Calculated properties

braggite PdPt3S4, selenium replacing sulfur (Se_{S}), 1 in 16; HSE; calculated maximum gap around the Fermi energy 1.193 eV; calculated highest occupied to lowest unoccupied eigenvalue gap 1.193 eV